Pt4Cu5Al (P-1) by r2SCAN meta-GGA -> Pt 5d projected DOS at the Fermi level (states/eV per Pt atom) 0.35, Cu 3d projected DOS at the Fermi level (states/eV per Cu atom) 0.16, Al 3p projected DOS at the Fermi level (states/eV per Al atom) 0.25